DFT results

formula  symmetry  system  theory  remark  defect formation energy [eV]
monoclinic Hf2YCa3As6  C2/m, no. 12  neutral Hf vacancy (V_Hf), 36-atom cell, from the pure elements  PBEsol  -  6.21
RuCoCu2Al6  P3m1  neutral Cu vacancy (next to 8 Al and 3 Ru), 40-atom cell, from the pure elements  SCAN+rVV10  doubtful: it includes the strain energy of another functional's geometry  1.79